r2SCAN predicts that PtGaGe [F-43m] has a principal plasma energy ratio ħω_p,mid/ħω_p,max of 1, a planar-surface α_s of 35 %, a daylight transmittance at a film thickness of 10 nm of 30 %, a −ε′/ε″ (633 nm) of 0.40, a reflectivity at 633 nm of 59 % and a reflectance difference between polarizations at 633 nm of 0 points. r²SCAN+rVV10 gives tetragonal Mo5Si3 a principal plasma energy ratio ħω_p,mid/ħω_p,max of 1, a planar-surface α_s of 38 %, a daylight transmittance at a film thickness of 10 nm of 20 %, a −ε′/ε″ (633 nm) of 0.00, a reflectivity at 633 nm of 55 % and a reflectance difference between polarizations at 633 nm of 5 points. r²SCAN+rVV10 gives Sc3Sb2Se [P-3m1] a principal plasma energy ratio ħω_p,mid/ħω_p,max of 1, a planar-surface α_s of 57 %, a daylight transmittance at a film thickness of 200 nm of 0.00 %, a −ε′/ε″ (555 nm) of 0.00, a reflectivity at 555 nm of 39 % and a reflectance difference between polarizations at 555 nm of 2 points. r2SCAN predicts that Ti2V2C3 [R-3m] has a principal plasma energy ratio ħω_p,mid/ħω_p,max of 1, a planar-surface α_s of 45 %, a daylight transmittance at a film thickness of 10 nm of 22 %, a −ε′/ε″ (633 nm) of 0.00, a reflectivity at 633 nm of 54 % and a reflectance difference between polarizations at 633 nm of 3 points. r2SCAN gives Fe5Ni3 [P4/mmm] a principal plasma energy ratio ħω_p,mid/ħω_p,max of 1, a planar-surface α_s of 36 %, a daylight transmittance at a film thickness of 10 nm of 19 %, a −ε′/ε″ (633 nm) of 0.06, a reflectivity at 633 nm of 57 % and a reflectance difference between polarizations at 633 nm of 5 points. r2SCAN predicts that LuFeC2 [Amm2] has a principal plasma energy ratio ħω_p,mid/ħω_p,max of 0.76, a planar-surface α_s of 57 %, a daylight transmittance at a film thickness of 200 nm of 0.00 %, a −ε′/ε″ (555 nm) of 0.00, a reflectivity at 555 nm of 41 % and a reflectance difference between polarizations at 555 nm of 10 points. r2SCAN gives TaW7 [P4/mmm] a principal plasma energy ratio ħω_p,mid/ħω_p,max of 1, a planar-surface α_s of 38 %, a daylight transmittance at a film thickness of 200 nm of 0.00 %, a −ε′/ε″ (555 nm) of 0.00, a reflectivity at 555 nm of 54 % and a reflectance difference between polarizations at 555 nm of 1 points. r2SCAN gives Nb2Te [C2/m] a principal plasma energy ratio ħω_p,mid/ħω_p,max of 0.95, a planar-surface α_s of 44 %, a daylight transmittance at a film thickness of 200 nm of 0.00 %, a −ε′/ε″ (555 nm) of 0.00, a reflectivity at 555 nm of 52 % and a reflectance difference between polarizations at 555 nm of 6 points. r2SCAN gives Zr5Si3C [P63/mcm] a principal plasma energy ratio ħω_p,mid/ħω_p,max of 0.61, a planar-surface α_s of 50 %, a daylight transmittance at a film thickness of 10 nm of 22 %, a −ε′/ε″ (633 nm) of 0.00, a reflectivity at 633 nm of 46 % and a reflectance difference between polarizations at 633 nm of 3 points. r2SCAN predicts that TiPdGe [P-62m] has a principal plasma energy ratio ħω_p,mid/ħω_p,max of 0.67, a planar-surface α_s of 46 %, a daylight transmittance at a film thickness of 10 nm of 23 %, a −ε′/ε″ (633 nm) of 0.00, a reflectivity at 633 nm of 49 % and a reflectance difference between polarizations at 633 nm of 2 points. r2SCAN gives Y3Ni4B4C3 [I4/mmm] a principal plasma energy ratio ħω_p,mid/ħω_p,max of 1, a planar-surface α_s of 48 %, a daylight transmittance at a film thickness of 200 nm of 0.00 %, a −ε′/ε″ (555 nm) of 0.03, a reflectivity at 555 nm of 50 % and a reflectance difference between polarizations at 555 nm of 17 points. r2SCAN gives Mg5Ga6 [Cmmm] a principal plasma energy ratio ħω_p,mid/ħω_p,max of 0.74, a planar-surface α_s of 34 %, a daylight transmittance at a film thickness of 10 nm of 12.7 %, a −ε′/ε″ (555 nm) of 0.00, a reflectivity at 555 nm of 62 % and a reflectance difference between polarizations at 555 nm of 8 points. r2SCAN predicts that La3ZnSi3 [Cmcm] has a principal plasma energy ratio ħω_p,mid/ħω_p,max of 0.88, a planar-surface α_s of 48 %, a daylight transmittance at a film thickness of 200 nm of 0.00 %, a −ε′/ε″ (555 nm) of 0.00, a reflectivity at 555 nm of 51 % and a reflectance difference between polarizations at 555 nm of 5 points. r²SCAN+rVV10 gives Th4AlGe [I422] a principal plasma energy ratio ħω_p,mid/ħω_p,max of 0.74, a planar-surface α_s of 30 %, a daylight transmittance at a film thickness of 10 nm of 15 %, a −ε′/ε″ (633 nm) of 0.46, a reflectivity at 633 nm of 68 % and a reflectance difference between polarizations at 633 nm of 8 points. r²SCAN+rVV10 predicts that Bi4GaTe7 [P-3m1] has a principal plasma energy ratio ħω_p,mid/ħω_p,max of 1, a planar-surface α_s of 39 %, a daylight transmittance at a film thickness of 10 nm of 7 %, a −ε′/ε″ (633 nm) of 0.00, a reflectivity at 633 nm of 60 % and a reflectance difference between polarizations at 633 nm of 3 points. r2SCAN predicts that Y2AgAl3 [Cm] has a principal plasma energy ratio ħω_p,mid/ħω_p,max of 0.88, a planar-surface α_s of 44 %, a daylight transmittance at a film thickness of 10 nm of 29 %, a −ε′/ε″ (633 nm) of 0.07, a reflectivity at 633 nm of 53 % and a reflectance difference between polarizations at 633 nm of 12 points. r2SCAN predicts that Ti5Al2C3 [R-3m] has a principal plasma energy ratio ħω_p,mid/ħω_p,max of 1, a planar-surface α_s of 49 %, a daylight transmittance at a film thickness of 200 nm of 0.00 %, a −ε′/ε″ (555 nm) of 0.00, a reflectivity at 555 nm of 45 % and a reflectance difference between polarizations at 555 nm of 3 points. r2SCAN predicts that V3Sn [Cmcm] has a principal plasma energy ratio ħω_p,mid/ħω_p,max of 0.93, a planar-surface α_s of 44 %, a daylight transmittance at a film thickness of 200 nm of 0.00 %, a −ε′/ε″ (555 nm) of 0.00, a reflectivity at 555 nm of 53 % and a reflectance difference between polarizations at 555 nm of 7 points. r2SCAN predicts that Mg2ZrIn4 [I4/mmm] has a principal plasma energy ratio ħω_p,mid/ħω_p,max of 1, a planar-surface α_s of 27 %, a daylight transmittance at a film thickness of 10 nm of 12 %, a −ε′/ε″ (633 nm) of 0.44, a reflectivity at 633 nm of 70 % and a reflectance difference between polarizations at 633 nm of 5 points. r2SCAN predicts that ThCr2B6 [Immm] has a principal plasma energy ratio ħω_p,mid/ħω_p,max of 0.80, a planar-surface α_s of 41 %, a daylight transmittance at a film thickness of 200 nm of 0.00 %, a −ε′/ε″ (555 nm) of 0.00, a reflectivity at 555 nm of 52 % and a reflectance difference between polarizations at 555 nm of 12 points. r2SCAN gives Sr2Au3In4 [P-62m] a principal plasma energy ratio ħω_p,mid/ħω_p,max of 0.50, a planar-surface α_s of 35 %, a daylight transmittance at a film thickness of 10 nm of 23 %, a −ε′/ε″ (633 nm) of 0.22, a reflectivity at 633 nm of 58 % and a reflectance difference between polarizations at 633 nm of 2 points. r²SCAN+rVV10 gives Ni3Bi2Se2 [C2/m] a principal plasma energy ratio ħω_p,mid/ħω_p,max of 0.92, a planar-surface α_s of 44 %, a daylight transmittance at a film thickness of 10 nm of 25 %, a −ε′/ε″ (633 nm) of 0.00, a reflectivity at 633 nm of 53 % and a reflectance difference between polarizations at 633 nm of 7 points. r2SCAN predicts that Pt4BeZn3 [P4/mmm] has a principal plasma energy ratio ħω_p,mid/ħω_p,max of 0.92, a planar-surface α_s of 34 %, a daylight transmittance at a film thickness of 200 nm of 0.00 %, a −ε′/ε″ (555 nm) of 0.32, a reflectivity at 555 nm of 58 % and a reflectance difference between polarizations at 555 nm of 24 points. r2SCAN gives ScTi2N [Cmmm] a principal plasma energy ratio ħω_p,mid/ħω_p,max of 0.93, a planar-surface α_s of 46 %, a daylight transmittance at a film thickness of 10 nm of 31 %, a −ε′/ε″ (633 nm) of 0.25, a reflectivity at 633 nm of 58 % and a reflectance difference between polarizations at 633 nm of 8 points. r2SCAN gives Pt2Si [I4/mmm] a principal plasma energy ratio ħω_p,mid/ħω_p,max of 0.66, a planar-surface α_s of 33 %, a daylight transmittance at a film thickness of 10 nm of 27 %, a −ε′/ε″ (633 nm) of 0.36, a reflectivity at 633 nm of 64 % and a reflectance difference between polarizations at 633 nm of 21 points. r2SCAN predicts that Pd2Zn [Pnma] has a principal plasma energy ratio ħω_p,mid/ħω_p,max of 0.99, a planar-surface α_s of 35 %, a daylight transmittance at a film thickness of 10 nm of 24 %, a −ε′/ε″ (532 nm) of 0.52, a reflectivity at 532 nm of 62 % and a reflectance difference between polarizations at 532 nm of 3 points. r2SCAN predicts that L10 CoPt [P4/mmm] has a principal plasma energy ratio ħω_p,mid/ħω_p,max of 1, a planar-surface α_s of 32 %, a daylight transmittance at a film thickness of 10 nm of 16 %, a −ε′/ε″ (300 nm) of 0.53, a reflectivity at 300 nm of 54 % and a reflectance difference between polarizations at 300 nm of 0 points. r2SCAN predicts that CaMgCu10 [Pmmm] has a principal plasma energy ratio ħω_p,mid/ħω_p,max of 0.76, a planar-surface α_s of 25 %, a daylight transmittance at a film thickness of 200 nm of 0.00 %, a −ε′/ε″ (555 nm) of 1.03, a reflectivity at 555 nm of 67 % and a reflectance difference between polarizations at 555 nm of 5 points. r2SCAN gives Ti5VC3 [C2/m] a principal plasma energy ratio ħω_p,mid/ħω_p,max of 0.88, a planar-surface α_s of 50 %, a daylight transmittance at a film thickness of 10 nm of 27 %, a −ε′/ε″ (633 nm) of 0.00, a reflectivity at 633 nm of 46 % and a reflectance difference between polarizations at 633 nm of 12 points. r²SCAN+rVV10 predicts that ZrPd2 [I4/mmm] has a principal plasma energy ratio ħω_p,mid/ħω_p,max of 1, a planar-surface α_s of 51 %, a daylight transmittance at a film thickness of 10 nm of 36 %, a −ε′/ε″ (633 nm) of 0.00, a reflectivity at 633 nm of 38 % and a reflectance difference between polarizations at 633 nm of 2 points. r2SCAN predicts that NdAgZn2 [Pnma] has a principal plasma energy ratio ħω_p,mid/ħω_p,max of 0.89, a planar-surface α_s of 37 %, a daylight transmittance at a film thickness of 10 nm of 27 %, a −ε′/ε″ (300 nm) of 0.287, a reflectivity at 300 nm of 47 % and a reflectance difference between polarizations at 300 nm of 3 points. r²SCAN+rVV10 gives Ge4SbTe5 [Immm] a principal plasma energy ratio ħω_p,mid/ħω_p,max of 0.96, a planar-surface α_s of 21 %, a daylight transmittance at a film thickness of 200 nm of 0.00 %, a −ε′/ε″ (555 nm) of 1.13, a reflectivity at 555 nm of 80 % and a reflectance difference between polarizations at 555 nm of 2 points.